1. rhombohedral LaAlO3 (R-3c), (Si_{Al} + V_{La}) complex, charge -2, atom: O with 1 Si at 1.79 Å, 1 Al at 1.96 Å and 3 La at 2.52 to 2.75 Å, 1.8 Å from the defect: r2SCAN Bader charge of O (ground state) -1.56 e, change in the Bader charge of O (from the perfect crystal) -0.01 e
2. α-cristobalite SiO2(101) with 4.9 single silanols per nm², O atom (in ClOV; bonded to V; accepting an H bond from O) of the adsorbed product of the step O-VOCl2* + H → O-VOCl* + HCl (earlier: VOCl3 binds at O-H and loses Cl as HCl), coverage 0.61 per nm²: r2SCAN on r2SCAN+rVV10 geometries (remark: the product may have lower forms) Bader charge of O (ground state) -0.85 e, Bader charge of O (with the core hole, counting its charge) -0.53 e, adsorbate's gain of Bader electrons with the core hole (which overstates the charge transfer) 0.34
3. bare hexagonal La2O3(0001), O atom (in C5H7O2; bonded to C, and to 3 La of the surface) of reacted acetylacetone (enol) (split into C5H7O2 (on La) and H (on O)), coverage 0.83 per nm²: r2SCAN on r2SCAN+rVV10 geometries (remark: other products may be lower) Bader charge of O (ground state) -1.25 e
4. m-ZrO2, (Mg_{Zr} + Si_{Zr}) complex, charge state -2: r2SCAN Bader charge of O (one atom 3.0 Å from the defect's centre) -1.38 e, Bader charge of Zr (one atom 3.2 Å from the defect's centre) 2.64 e, Bader charge of O (one atom 3.2 Å from the defect's centre) -1.30 e, Bader charge of O (one atom 3.6 Å from the defect's centre) -1.38 e, Bader charge of Zr (one atom 3.8 Å from the defect's centre) 2.63 e, Bader charge of O (one atom 4.0 Å from the defect's centre) -1.29 e
5. W(110)-electrode/monoclinic HfO2(010)/W(110)-electrode structure, O atom (bonded to 4 Hf at 2.15 to 2.74 Å; 2.0 Å from the defect's centre; 3.9 Å into the monoclinic HfO2(010) from the electrode's outer plane) at an O vacancy (4.4 Å into the monoclinic HfO2(010) from the electrode's outer plane) in a stack: r2SCAN (remark: one small model of the interface; a lower structure may be missing) Bader charge of O (ground state) -1.42 e, gain of electrons on the atom with a core hole (in the bands within about 1 eV of the Fermi level) 0.01
6. hydroxylated monoclinic HfO2(001) surface (7.6 bridging OH/nm²), O atom (bonded to H and C, and to Hf of the surface; donating an H bond to O) of intact adsorbed EtOH, coverage = 0.95/nm2: r2SCAN on r2SCAN+rVV10 geometries Bader charge of O (ground state) -1.26 e, Bader charge of O (with the core hole, counting its charge) -0.79 e, adsorbate's gain of Bader electrons with the core hole (which overstates the charge transfer) 0.17
7. zircon (ZrSiO4), (V_{O} + H_{i}) complex, charge state -3: r2SCAN Bader charge of O (one atom 3.4 Å from the defect's centre) -1.50 e, Bader charge of O (mean over 2 atoms 4.3 Å from the defect's centre) -1.48 e
8. hafnon (HfSiO4), (N_{O} + P_{Si}) complex, charge state 0: r2SCAN Bader charge of O (one atom 3.2 Å from the defect's centre) -1.48 e, Bader charge of O (one atom 3.4 Å from the defect's centre) -1.48 e, Bader charge of Hf (one atom 3.6 Å from the defect's centre) 2.74 e, Bader charge of O (mean over 2 atoms 3.7 Å from the defect's centre) -1.48 e, Bader charge of Hf (mean over 2 atoms 3.9 Å from the defect's centre) 2.74 e, Bader charge of O (one atom 4.8 Å from the defect's centre) -1.49 e
9. ZnO, (In_{Zn} + Na_{Zn}) complex, charge state 0: r2SCAN Bader charge of O (one atom 1.3 Å from the defect's centre) -1.28 e, Bader charge of O (one atom 2.2 Å from the defect's centre) -1.30 e, Bader charge of O (mean over 2 atoms 2.7 Å from the defect's centre) -1.27 e, Bader charge of Zn (one atom 2.9 Å from the defect's centre) 1.27 e, Bader charge of O (mean over 2 atoms 3.3 Å from the defect's centre) -1.29 e, Bader charge of O (one atom 3.5 Å from the defect's centre) -1.27 e
10. HfZrO4 (Pc), (Ti_{Hf} + Y_{Zr}) complex, polar o-phase, (001) planes stacked Hf/Zr/Hf/Zr, q = -1: r2SCAN Bader charge of O (one atom 4.0 Å from the defect's centre) -1.35 e
11. NbB2 (P6/mmm), diffusion of interstitial O, at the energy maximum along the (001) in-plane migration path, O 1-fold coordinated by B: r2SCAN (remark: the real crystal is probably full of vacancies, unlike this ideal one) Bader charge of O -1.53 e, Bader volume of O 8.1 Å³
12. O(2×1)/Mo(110) with threefold-hollow adsorption at θ_O = 0.5, O atom (bonded to Mo, and to 3 Mo of the surface) of intact adsorbed MoOCl4, coverage = 0.89/nm2: r2SCAN on r2SCAN+rVV10 geometries (remark: partly dissociated, with a bond stretched by over 18%; at best metastable, as a reacted form is lower) Bader charge of O (ground state) -1.15 e, Bader charge of O (with the core hole, counting its charge) -0.79 e, adsorbate's gain of Bader electrons with the core hole (which overstates the charge transfer) 0.74
13. hydroxylated α-Al2O3(0001), with 15.3 bridging OH per nm², O atom (in C4H10AlO3; bonded to O and C; accepting an H bond from O) of the adsorbed product of the step O-AlEt2* + O3 → O-AlEt(CH2CH2-OOOH)* (earlier: AlEt3 monomer binds at O-H and loses Et as C2H6), coverage 0.73 per nm²: r2SCAN on r2SCAN+rVV10 geometries (remark: the product may have lower forms; less sure, as electrons probably drifted into a level that the hole pulls down) Bader charge of O (with the core hole, counting its charge) -0.32 e, adsorbate's gain of Bader electrons with the core hole (which overstates the charge transfer) 0.15
14. β-Ga2O3 (C2/m), In on Ga's site next to In on Ga's site, charge 0, on the Ga site with 6 O at 1.94 to 2.07 Å: r2SCAN Bader charge of O (mean over 2 atoms 1.5 Å from the defect's centre) -1.31 e, Bader charge of O (mean over 2 atoms 2.5 Å from the defect's centre) -1.29 e, Bader charge of O (mean over 2 atoms 2.6 Å from the defect's centre) -1.31 e, Bader charge of Ga (mean over 2 atoms 2.7 Å from the defect's centre) 2.00 e, Bader charge of O (mean over 4 atoms 3.4 Å from the defect's centre) -1.29 e, Bader charge of O (mean over 2 atoms 3.7 Å from the defect's centre) -1.30 e
15. bare Ge(100), with buckled dimers (p(2×2)), O atom (bonded to Mo) of intact adsorbed MoOCl4, coverage 0.78 per nm²: r2SCAN on r2SCAN+rVV10 geometries (remark: at best metastable, as a reacted form is lower; less sure, as electrons probably drifted into a level that the hole pulls down) Bader charge of O (with the core hole, counting its charge) -0.46 e, adsorbate's gain of Bader electrons with the core hole (which overstates the charge transfer) 0.49
16. clean anatase-TiO2(101) slab, O atom (bonded to Ru; one of 2 alike) of intact adsorbed RuO4, coverage = 0.86/nm2: r2SCAN on r2SCAN+rVV10 geometries Bader charge of O (ground state) -0.51 e
17. amorphous Ta2O5 capacitor with TiN(001) electrodes and 5.2 excess O atoms per nm², O atom (bonded to 2 Ta at 1.88 to 1.97 Å with an angle of 138°; 2.5 Å from the defect's centre; 4.1 Å into the amorphous Ta2O5 from the electrode's outer plane) at interstitial O (1.8 Å into the amorphous Ta2O5 from the electrode's outer plane) in a stack: r2SCAN (remark: one small model of the interface; includes a wider rearrangement of the stack) Bader charge of O (ground state) -1.17 e, gain of electrons on the atom with a core hole (in the bands within about 1 eV of the Fermi level) 0.00
18. zinc-blende GaAs (F-43m), Mg on Ga's site next to O on As's site, charge -2, atom: O with 2 Ga at 1.92 Å and 1 Mg at 1.99 Å, part of the defect: r2SCAN Bader charge of O (ground state) -1.30 e
19. β-Si3N4 (0001) facet functionalized with NH2 at 6.0/nm² and NH at 6.0/nm², O atom (in a molecule with no bond to the surface; bonded to H and C; donating an H bond to O) of intact adsorbed 2,2,6,6-tetramethyl-3,5-heptanedione (enol), coverage = 0.67/nm2: r2SCAN on r2SCAN+rVV10 geometries Bader charge of O (ground state) -1.24 e, Bader charge of O (with the core hole, counting its charge) -0.73 e, adsorbate's gain of Bader electrons with the core hole (which overstates the charge transfer) 0.06
20. Ir(111), with a quarter layer of O in fcc hollows (2×2), surface O atom (bonded to Ir, and to Nb of the adsorbate; 0.7 Å above the adsorbate-free surface's top heavy atom) beside intact adsorbed NbCl5, coverage 0.98 per nm²: r2SCAN on r2SCAN+rVV10 geometries (remark: partly dissociated, with a bond stretched by over 18%; at best metastable, as a reacted form is lower; a bond of the surface opens) Bader charge of O (ground state) -0.95 e, Bader charge of O (with the core hole, counting its charge) -0.66 e
21. NH2/H-terminated GaN(10-10) (one NH2 on each top-layer Ga, one H on each top-layer N), O atom (in C5H7O2, which has no bond to the surface; bonded to C; accepting 3 H bonds from N; one of 2 alike) of reacted acetylacetone (enol) (split into C5H7O2 (with no bond to the surface) and H (on N)), coverage = 1.01/nm2: r2SCAN on r2SCAN+rVV10 geometries (remark: other products may be lower) Bader charge of O (ground state) -1.23 e, Bader charge of O (with the core hole, counting its charge) -0.74 e, adsorbate's gain of Bader electrons with the core hole (which overstates the charge transfer) 0.11, range of the initial-state O 1s shifts over the like atoms (highest less lowest) 0.07 eV
22. alpha-SnO, (Y_{Sn} + H_{i}) complex, charge state 0: r2SCAN Bader charge of O (mean over 4 atoms 2.9 Å from the defect's centre) -1.35 e, Bader charge of Sn (mean over 4 atoms 3.1 Å from the defect's centre) 1.31 e, Bader charge of O (mean over 4 atoms 3.5 Å from the defect's centre) -1.31 e, Bader charge of Sn (one atom 4.1 Å from the defect's centre) 1.32 e, Bader charge of Sn (one atom 4.2 Å from the defect's centre) 1.32 e
23. bare (0001)-oriented cobalt surface, O atom (in C4O4W; bonded to C, and to Co of the surface) of the adsorbed product of the step W(CO)5* → W(CO)4* + CO* (earlier: W(CO)6 dissociates at its bond to CO), coverage = 1.19/nm2: r2SCAN on r2SCAN+rVV10 geometries (remark: the product may have lower forms) Bader charge of O (ground state) -1.15 e, Bader charge of O (with the core hole, counting its charge) -0.77 e, adsorbate's gain of Bader electrons with the core hole (which overstates the charge transfer) 0.91